{"formula": "In3Al3N2As4", "sg": "P3m1", "xc": "hybrid DFT (HSE06)", "remark": "doubtful: it includes the strain energy of another functional's geometry", "formation energy [eV/atom]": -0.19}
{"formula": "SrAu2", "sg": "P6/mmm", "xc": "PET-OMat-S (machine-learned potential)", "formation energy [eV/atom]": -0.75}
{"formula": "In3Al3P5Sb", "sg": "No. 156", "xc": "MACE-MPA-0 (machine-learned potential)", "formation energy [eV/atom]": -0.31}
{"formula": "NbPt2Se5Te", "sg": "P3m1", "xc": "DFT (LDA)", "remark": "doubtful: it includes the strain energy of another functional's geometry", "formation energy [eV/atom]": -0.41}
{"formula": "Li2O (lithium oxide)", "sg": "No. 136", "experiment": "Li2O (Fm-3m): formation enthalpy -2.057 eV/atom (298 K)", "xc": "hybrid DFT (HSE06)", "remark": "doubtful: it includes the strain energy of another functional's geometry", "formation energy [eV/atom]": -1.86}
{"formula": "Y2O3 (yttria)", "sg": "No. 167", "experiment": "Y2O3 (C): formation enthalpy -1905.3 kJ/mol (298 K)", "xc": "DFT (PBEsol)", "formation energy [eV/atom]": -3.65}
{"formula": "CaSnSb2O8", "sg": "Cmmm", "xc": "DFT (r2SCAN)", "formation energy [eV/atom]": -1.97}
{"formula": "CsNa2SbSe4", "sg": "No. 121", "xc": "DFT (PBEsol)", "formation energy [eV/atom]": -0.75}